Simulation summary

When Br2Sr (201) (Pnma, no. 62) is calculated with r2SCAN meta-GGA, the surface energy is 0.2 J/m².
We ran r²SCAN+rVV10 on As4BeCdSn2 (001) (I-42m, no. 121) and found that its surface energy is 0.9 J/m².
When the (401) surface of Mg3MoN4 (C2/m) is calculated with r2SCAN meta-GGA (remark: perhaps lowered by a distortion), the surface energy is 1.1 J/m².
When the (111) surface of tetragonal Fe2B (I4/mcm) is calculated with r2SCAN meta-GGA, the surface energy is 2.8 J/m².
When the (10-11) surface of RbBaNiIrO6 (R-3m) is calculated with r2SCAN meta-GGA (remark: may be polar), the surface energy is 0.7 J/m².
We ran r²SCAN+rVV10 on the (001) surface of KNaHgSn (P21/m) and found that its surface energy is 0.4 J/m².
We ran r2SCAN meta-GGA on AgBiF4 (111) (I41/amd, no. 141) and found that its surface energy is 0.4 J/m².
We ran r2SCAN meta-GGA on H6Na2Si (10-12) (P-3m1, no. 164) and found that its surface energy is 0.2 J/m².